Calculated properties

We ran revTPSS on a B1 Cu1 S2(110) slab (I-42d) (3.5 Å film) and found that its valence band maximum below the vacuum level is 5.87 eV. When a sheet of PtP2SnSe6 (C2) (1 layer) is calculated with r2SCAN meta-GGA, the valence band maximum below the vacuum level is 5.59 eV. When a C1 Si1(100) slab (C2/m) (10.0 Å film) is calculated with r²SCAN+D3(BJ), the valence band maximum below the vacuum level is 4.31 eV. In experiments on C1 Si1 (cubic, F-43m), the ionisation energy is 7 eV (photoemission threshold). When a 2D form of Ge4 H1 is calculated with DFT (PBE), the valence band maximum below the vacuum level is 4.37 eV. When a slab cut parallel to the (0001) plane of aluminum oxide (Al2O3) (about 9 Å thick) is calculated with DFT (PBEsol), the valence band maximum below the vacuum level is 6.66 eV. We ran DFT (PBEsol) on a Ge2 Si1(100) slab (Imma) (7.9 Å film, hydrogen-capped) and found that its valence band maximum below the vacuum level is 4.50 eV. When a 2D form of As3 N4 Sb1 is calculated with DFT-LDA (remark: doubtful: it relaxed to a cell whose proportions differ from the given one's by over 8%), the valence band maximum below the vacuum level is 4.97 eV. When the (010) facet of gallium aluminum arsenide (Ga3Al2As5) (Cm) (8.1 Å film) is calculated with PBE+D3, the valence band maximum below the vacuum level is 5.02 eV. We ran AM05 on an As2 Ga3 Sb1(11-20) slab (P3m1) (4.2 Å film) and found that its valence band maximum below the vacuum level is 5.01 eV. We ran HSE06 hybrid DFT on a 2D form of Bi2 Sb2 Se1 Te5 (remark: doubtful) and found that its valence band maximum below the vacuum level is 5.48 eV. We ran HSE06 hybrid DFT on a 2D form of berndtite (SnS2) (P-3m1) (2 layers) and found that its valence band maximum below the vacuum level is 7.31 eV. As measured, SnS2 (P-3m1) has an ionisation energy of 6.44 eV (single crystal, 300 K, slight surface contamination, possible band bending, XPS). When a 2D form of cadmium chloride (CdCl2) (R-3m) (1 layer) is calculated with PBE+D3(BJ), the valence band maximum below the vacuum level is 7.99 eV. We ran HSE06 hybrid DFT on the (010) facet of hafnium titanium oxide (HfTiO4) (P21212) (5.1 Å film) and found that its valence band maximum below the vacuum level is 7.75 eV. When a sheet of Ga6TeSe5 (Cm) (2 layers) is calculated with HSE06@PBE (remark: doubtful), the valence band maximum below the vacuum level is 5.57 eV. When a 2D form of Sb2 Te3 (Pnma) (1 layer) is calculated with PBEsol+D3, the valence band maximum below the vacuum level is 4.70 eV. We ran r2SCAN meta-GGA on the (100) surface of HfO2 (P42/nmc) (3.6 Å film) and found that its valence band maximum below the vacuum level is 6.51 eV. We ran DFT (PBE) on a 2D form of sodium niobium chloride (NaNbCl6) (P21/c) (2 layers) and found that its valence band maximum below the vacuum level is 7.62 eV. We ran HSE06 hybrid DFT on a 2D form of aluminum nitride (AlN) and found that its valence band maximum below the vacuum level is 6.13 eV. When the (11-20) facet of scandium indium oxide (ScInO3) (R3c) (8.1 Å film) is calculated with vdW-DF, the valence band maximum below the vacuum level is 6.56 eV. We ran HSE06@PBE on the (010) surface of InGaAlP3 (Cm) (5.9 Å film) and found that its valence band maximum below the vacuum level is 5.90 eV. We ran vdW-DF-C09 on a 2D form of S3 Sb4 Te3 (Cm) (1 layer) (remark: doubtful) and found that its valence band maximum below the vacuum level is 5.04 eV. When a 2D form of B1 N1 (P-6m2) (1 layer) is calculated with DFT-LDA, the valence band maximum below the vacuum level is 6.09 eV. When a sheet of InGaS2 (R3m) (4 layers) is calculated with PBE+D3(BJ) (remark: doubtful), the valence band maximum below the vacuum level is 5.08 eV. When the (010) facet of tantalum oxide (Ta2O5) (Cmmm) (6.6 Å film) is calculated with HSE06@PBE, the valence band maximum below the vacuum level is 6.83 eV.